Calculated properties

crystal & space group & case & functional & remark & result \\
\hline
perovskite cell of 8 SrTiO3 units with 3 of its titanium atoms replaced by zirconium & - & one quasirandom arrangement, vanishing stress tensor, sp. gr. P1, pseudocubic directions labeled so that a ≤ b ≤ c & DFT (PBEsol) & the same calculation in PBEsol on the r2SCAN+rVV10 structure missed its lab check & aa component of the electronic dielectric tensor 5.34; ε∞ along b 5.35; clamped-ion dielectric constant in the c direction 5.41 \\
an extra Ti atom in amorphous Ta2N & - & relaxed from the largest voids, mean over sites & PBEsol on r2SCAN geometries & not checked against measurements; a learned potential made the glass; the glass settled further at some sites & formation energy in the Ti-rich limit (bulk Ti reference) -1.03 eV \\
β-Si3N4 & P63/m & Ti on Si's site next to interstitial H, charge +1, C1 symmetry, local vibrational mode: the 2nd highest of 4, a bend or wag of H across its bond to N & HSE06 at r2SCAN's lattice & - & harm. freq. 1383 cm^-1 \\
single Ru adatom on one pseudomorphic layer of Zn grown on Cu(111) & - & - & DFT (PBEsol) & not checked against measurements; the adatom is metastable, as it's lower once it enters or rearranges the surface; functionals disagree on its spin; the added element's arrangement is assumed & lowest-barrier direction's hop activation energy 0.361 eV \\
amorphous SiO2 with 4.1×10¹⁴ OH/cm² & - & reaction O-H* + HfCl4 → O-HfCl3* + HCl at a full inhibitor layer of bis(dimethylamino)dimethylsilane (bound by SiMe2(NMe2)2 + H* → SiC4H12N* + C2H7N; 2.1 per nm²), 10 Pa gas pressure, 1.45 nm² cell & transition-state theory on ωB97M-V//r2SCAN+rVV10 & not checked against measurements; from a constrained structure, not a true saddle; one patch of a glass that a learned potential made; the slab has a lower form; the top may be a constrained point on the way into the layer; with estimated vibrations & Arrhenius parameter Ea for the rate constant from the adsorbed state at 250 °C 0.63 eV; log10(k/s⁻¹) from the adsorbed state at 250 °C 7.1; log10 of the back-reaction rate constant in s⁻¹ at 250 °C 9.5; lg of the reactive collision probability at the surface at 250 °C 0.0 \\
amorphous InGaZnO_x (In/Ga/Zn molar ratio 5/1/6) & - & O atom (neighbours Zn at 1.90 Å (which has 3 O), In at 2.18 Å (5 O), In at 2.20 Å (5 O), In at 2.39 Å (6 O); 2.73 Å from the defect) at interstitial H (charge 0; as H on metal; nearest metals Zn at 1.7 Å, Zn at 1.8 Å, Ga at 2.9 Å, In at 3.0 Å and Zn at 3.1 Å) & LAK on r2SCAN geometries & a learned potential made the glass; the structure isn't a minimum in HSE06; this form is never the stable one in HSE06 & s-projected atomic spin population (PAW sphere) 0.001 electrons; spin-up minus spin-down p occupancy of the atom's PAW sphere 0.070 electrons \\
Pd on Ir(100) in pseudomorphic registry & - & - & r2SCAN+rVV10 & - & biaxial coherency strain relative to the film's own unstrained face-centered cubic (100) plane (positive in tension) -1.5 % \\
calcium-doped Hf0.5Zr0.5O2 in the polar Pca2_1 phase, Ca on 3.12% of cation sites with compensating V_O on 1.56% of O sites & - & (111) film, biaxial strain ε = +2%, one quasi-random cation arrangement in a Zr16Hf15CaO63 cell & r2SCAN+rVV10 & not checked against measurements & orientationally averaged static dielectric constant, clamped cell 25.8; out-of-plane static dielectric constant at fixed strain 25.0; tr(ε∞)/3 4.83; static dielectric tensor component ε11 at fixed strain, with 1 along the long axis a 21.4; static dielectric constant along b at fixed strain 27.2; static relative permittivity εr along the polar c-axis at constant strain 28.6 \\
monoclinic ZrO2 & P21/c & Re on Zr's site, net spin 0 μB at charge +3 and 1 μB at charge +2 & r2SCAN meta-GGA & such values missed their lab check & luminescence band width at 0 K for capture of an electron by the defect with charge +3 0.52 eV \\
amorphous InGaZnO_x (In/Ga/Zn molar ratio 3/1/2) & - & In atom (bonded to 5 O; 3.62 Å from the defect) at interstitial H (charge +1; as a hydroxyl; nearest metals In at 2.5 Å, Zn at 2.5 Å, Zn at 2.5 Å, Ga at 2.7 Å and Ga at 3.0 Å) & LAK on r2SCAN geometries & such values missed their lab check, which had only other elements; a learned potential made the glass & quadrupole coupling constant C_Q of ¹¹⁵In -110 MHz \\
gaseous SiMe(OEt) & - & name: ethoxo(methyl)silicon & ωB97M-V//ωB97X-D3(BJ) & - & Si 3p weight in the hole orbital created by vertical ionization 38 %; Si 3s weight in the hole orbital created by vertical ionization 27 %; C 2p weight in the hole orbital created by vertical ionization 14 %; O 2p weight in the hole orbital created by vertical ionization 10 %; H 1s weight in the hole orbital created by vertical ionization 4 %; portion of the vertically ionised orbital falling outside the shells occupied in the free atoms 4 % \\
thermal ALD of RuSi on Ru/Si-terminated CsCl-type RuSi(110) from [RuCl2(CO)3]2, then SiHCl3, then H2 & - & doses: 10 Pa for 2 s then 100 Pa for 10 s then 100 Pa for 10 s, with 5 s purges & a mean-field microkinetic model on r2SCAN+rVV10//rev-vdW-DF2 (worse than guessing on published processes) & this model missed its lab check; growth from the precursor alone may be false; the model has no sink for the precursor's carbon, so any that stays limits growth; some by-products' volatility is assumed; no growth of RuSi, with solid SiO2 favoured; that may be false, as this functional puts deposition too far uphill; not yet steady & net number of Ru atoms deposited per unit area per cycle at 100 °C 0.12 atoms/nm²; net number of Si atoms deposited per unit area per cycle at 100 °C 0.00 atoms/nm² \\
Ni2TaAl & Fm-3m & (111) top surface, current in that plane and perpendicular to [10-1], single crystal with fully diffuse surfaces & RPBE + a Boltzmann size-effect model & not checked against measurements; its bulk resistivity comes from a calculation that missed its lab check; the lattice has imaginary phonons at 295 K in one or more functionals & line resistivity at 295 K (5 nm CD, aspect ratio 1) 87.5 μΩ-cm; line resistivity at 295 K (10 nm CD, aspect ratio 1) 74.1 μΩ-cm; line resistivity at 295 K (20 nm CD, aspect ratio 1) 67.8 μΩ-cm \\
the gas-phase reaction In(CF3)3 → In(CF3)2 + CF3 & - & - & a collision-limit estimate on r2SCAN-D4//PBE0-D3(BJ) & not checked against measurements & upper limit of log10 k∞ (k∞ in s⁻¹) at 200 °C -4.6; upper limit of log10 k∞ (k∞ in s⁻¹) at 300 °C -0.5; upper limit of log10 k∞ (k∞ in s⁻¹) at 400 °C 2.3 \\
aqueous oxidation of the Si-P bond of SiH2(OH)-PH2 (a cluster model of phosphorus-doped silicon) by peracetic acid & - & stepwise oxidative pathway, 1 M etchant, 3 added explicit waters & LC-ωPBE-D3(BJ)/SMD//B3LYP-D4 & this method missed its lab check; B3LYP-D4 and ωB97M-V disagree, so the saddle may be misplaced & activation free energy at 25 °C (largest rise from the reactants or any earlier minimum) 110.4 kJ/mol; log₁₀(k_TST/s⁻¹) per bond (25 °C, [etchant] = 1 M) -6.6 \\
Ir & Fm-3m, cubic & substitutional Sn on the Ir site at the 1/2⟨110⟩ 60° dislocation, Burgers vector b = 1/2⟨110⟩, ξ = ⟨110⟩, glide on (111), linear defect density of 1 per 8.1 Å & r2SCAN on PBEsol geometries & this method missed its lab check in other metals & Eb to the dislocation, positive if attractive 1.07 eV \\
4H-SiC & P63mc, hexagonal & carbon-site nitrogen next to a silicon monovacancy, most favourable atomic arrangement for each defect charge & DD-r2SCAN & not checked against measurements & relaxation volume ΔV_rel of the 0 charge state 0.6 Å^3; strain derivative of the formation energy in charge state 0 under tensile biaxial strain in the (001) plane 57 meV/%; rate of change of the formation energy with uniaxial-stress tensile strain along [100], q = 0, lowest value over orientations 8 meV/%; maximum ∂E_form/∂ε over orientations, uniaxial tension along [100] with lateral relaxation, charge state 0 30 meV/% \\
wz-GaN with a cation-site Nd concentration of 33.3% & - & fully relaxed Ga32Nd16N48 supercell, one special quasi-random structure & HSE06 on r2SCAN+rVV10 geometries & this method missed its lab check; 4f levels left out & theoretical band gap Eg (counting any defect levels) 2.58 eV \\
thermal ALD cycle MoOCl4 / purge / CH3OH / purge for Mo on Mo(110) & - & doses: 10 Pa for 2 s then 100 Pa for 10 s, with 5 s purges & a mean-field microkinetic model on rev-vdW-DF2 (worse than guessing on published processes) & this model missed its lab check; saturation is unsure, as dense layers rebuild the surface; no growth of Mo, with solid MoCl2 favoured; that may be false, as this functional puts deposition too far uphill; not yet steady & net number of Mo atoms deposited per unit area per cycle at 100 °C 0.00 atoms/nm² \\
ordered Hf0.5Zr0.5O2 & Pc, monoclinic & oxygen-site carbon next to oxygen-site nitrogen, polar orthorhombic phase, Hf and Zr in alternate (001) planes, charge +1, on the O site with 2 Hf at 2.12 to 2.24 Å and 2 Zr at 2.15 to 2.26 Å and the O site with 2 Hf at 2.13 to 2.25 Å and 2 Zr at 2.13 to 2.26 Å, atom: N with 1 C at 1.32 Å, 2 Zr at 2.17 to 2.22 Å and 2 Hf at 2.39 to 2.71 Å, part of the defect & r2SCAN meta-GGA & - & ground-state q_Bader(N) -1.57 e \\
wz-AlN with a cation-site B concentration of 16.7% & - & Al40B8N48 SQS (one configuration), (0001) film strained biaxially by +1%, homogeneous +P to -P or reverse switching through the layered hexagonal structure & r2SCAN+rVV10 & - & Ps along c (ΔP/2) 138.8 μC/cm2; mean anion–cation relative displacement 1.121 angstrom; path-averaged effective charge of an anion -2.99 e \\
Si2N2O & Cmc21, orthorhombic & oxygen monovacancy next to a hydrogen interstitial, charge -2, spin 1/2, about C1 symmetry, nucleus: H with 1 Si at 1.56 Å, part of the defect, 1.56 Å from the atom with the most spin & DD-PBE0 on HSE06 geometries & - & isotropic ¹H HFCC a_iso -20.5 MHz; axial component b of the ¹H hyperfine tensor (with A∥ = a + 2b) -3.62 MHz; net spin within the atom's Voronoi cell 0.043 electrons \\
C2H6 adsorbed on Rh(111) & - & - & rev-vdW-DF2 & - & change in zero-point vibrational energy (ZPVE) upon adsorption -0.02 eV; net atoms-in-molecules (AIM) charge of the adsorbate 0.00 e; Δφ on adsorption at 1.01 nm² per adsorbate -0.35 eV; highest harmonic wavenumber of the adsorbate 3015 cm^-1 \\
tetragonal (P42/nmc) Hf0.5Zr0.5O2:Sc with Sc at a cation-site fraction of 12.5% and compensating V_O at an O-site fraction of 3.12% & - & Hf14Zr14Sc4O62 SQS supercell, one configuration, matched to the polar phase's (111) plane at +2% biaxial strain, own lowest-energy orientation & r2SCAN+rVV10 & the tetragonal cell is distorted, and is tetragonal only on average & mean Born dynamical charge of Sc 3.88 e; mean Born dynamical charge of Hf 5.19 e; mean Born dynamical charge of Zr 5.30 e; mean Born dynamical charge of O -2.62 e \\